| crystal | symmetry | system | method | remark | result |
|---|---|---|---|---|---|
| SiCl4 | I-43m | at 1 gigapascals | r²SCAN+D3(BJ) | - | harmonic average of the effective mass of holes over crystal directions 1.676 m₀; median optical transition energy 10.91 eV |
| ordered Ta1.5Nb0.5Mo | I4/mmm | ordering with I4/mmm symmetry, 56% of pairs unlike | optB88-vdW | doubtful: it includes the strain energy of another functional's geometry | formation energy per atom -0.1 eV per atom |